Simulation summary

With DFT-r2SCAN, we obtain for Al2InN3 [P6_3mc, #186] a theoretical density of 4.84 g/cm3, an energy relative to competing phases of 115 meV per atom and a cohesion energy of 5.00 eV per atom.
With DFT-r2SCAN, we obtain for Ag2AlBS4 [I-4] a theoretical density of 4.26 g/cm3, an energy relative to competing phases of 29 meV per atom and a cohesion energy of 4.02 eV per atom.
Calculations on HfSrGeO5 [C2/c, #15] with r2SCAN+rVV10 yield a theoretical density of 6.29 g/cm3, an energy relative to competing phases of -11 meV per atom and a cohesion energy of 6.43 eV per atom.
Calculations on LaY5Cu4 [P4/mmm] with DFT-r2SCAN yield a theoretical density of 5.86 g/cm3, an energy relative to competing phases of 31 meV per atom, a cohesion energy of 4.17 eV per atom and a Fermi-level density of states of 0.74 per eV per atom.